Simulation summary

formula; symmetry; system; functional; remark; substitution energy E_sub [eV]
Ti5Se4; I4/m; Sc substituting for Ti (7-fold site), 1 in 15; r²SCAN+rVV10; doubtful: it includes the strain energy of another functional's geometry; -0.4
YbOs2; P63/mmc; Y substituting for Yb, 1 in 12; optB86b-vdW; doubtful: it includes the strain energy of another functional's geometry; -0.7
RhSn2; I4/mcm; Ga substituting for Sn, 1 in 16; r2SCAN; -; 0.0
phi-In2Ag; I4/mcm, no. 140; tantalum substituting for silver (Ta_Ag), 1 out of 8; PBEsol; -; 1.5
HgCdSeTe; P3m1, no. 156; chlorine substituting for selenium (Cl_Se) (site 1 of 3), 1 out of 9; MS-B86bl; doubtful: it includes the strain energy of another functional's geometry; -0.1
ScNi5Al4; P4/mmm; Ag substituting for Ni (14-fold site), 1 in 20; LDA; doubtful: it includes the strain energy of another functional's geometry; 1.6
MoTi2Sb; P4/mmm, no. 123; silver substituting for titanium (Ag_Ti), 1 out of 16; OFR2; -; 1.9
molybdenum diphosphide (MoP2); Cmc21, no. 36; tantalum substituting for molybdenum (Ta_Mo), 1 out of 12; OFR2; doubtful: it includes the strain energy of another functional's geometry; -0.2
Y4C5; Pbam, no. 55; germanium substituting for carbon (Ge_C) (site 3 of 3), 1 out of 20; PET-OMAD-S (machine-learned potential); -; 2.0
Pd6Ca2Sb; C2/m, no. 12; gold substituting for palladium (Au_Pd) (10-fold site), 1 out of 24; PBEsol; -; 0.1
HgCuAgGeS4; I-4, no. 82; arsenic substituting for sulfur (As_S), 1 out of 16; PBEsol+D3(BJ); doubtful: it includes the strain energy of another functional's geometry; 1.5
PtHfSi; Pnma, no. 62; tin substituting for platinum (Sn_Pt), 1 out of 8; r²SCAN+rVV10; doubtful: it includes the strain energy of another functional's geometry; 4.1
Al5Mo; R-3c, no. 167; arsenic substituting for aluminum (As_Al) (next to 9 Al and 3 Mo), 1 out of 40; OFR2; doubtful: it includes the strain energy of another functional's geometry; 1.1
stannite Cu2HgGeS4; I-42m; Se substituting for S, 1 in 16; HSE06; -; 0.1
In2Pt3; P63/mmc, no. 194; lead substituting for indium (Pb_In) (site 2 of 3), 1 out of 16; optB88-vdW; doubtful: it includes the strain energy of another functional's geometry; 1.3
Hg4S2SeTe; Pmm2, no. 25; iodine substituting for selenium (I_Se), 1 out of 4; r²SCAN+SOC; doubtful: it includes the strain energy of another functional's geometry; 0.2
Hf2Ga2Al; P4/mbm; Ti substituting for Hf, 1 in 16; r²SCAN+SOC; doubtful: it includes the strain energy of another functional's geometry; 0.3
CuCaO2; P4/mmm, no. 123; silicon substituting for copper (Si_Cu), 1 out of 8; MS-PBEl; doubtful: it includes the strain energy of another functional's geometry; -4.5
RhTi5; P4/mmm, no. 123; manganese substituting for titanium (Mn_Ti) (next to 1 Rh and 12 Ti), 1 out of 20; r2SCAN; -; 0.0
cesium hexafluorotitanate (Cs2TiF6); Fm-3m, no. 225; vanadium substituting for titanium, 1 out of 4; r²SCAN+D3(BJ); doubtful: the run may have ended in a false, metastable or unconverged electronic or spin state; 3.1
SrMg6Zn4; P-6m2; Ca substituting for Mg (12-fold site), 1 in 18; r2SCAN; -; 0.1
ZrScN; P3m1, no. 156; carbon substituting for nitrogen (C_N), 1 out of 9; PBEsol; -; 2.2
GaMo2C MAX phase; P63/mmc, no. 194; zinc substituting for gallium (Zn_Ga), 1 out of 8; PBEsol; -; 0.4
Cu2CdSiS4; Pmn21; Cl substituting for S (site 1 of 3), 1 in 16; r2SCAN; -; 1.8